Calculated properties

Crystal; Symmetry; System; Method; Result
KScSn2O6; P4/mmm; -; r²SCAN; formation energy -2.05 eV per atom
FeCo2Ni; Cmmm; -0.5% biaxial strain in the (001) plane; LDA; net magnetic moment 1.66 μB per atom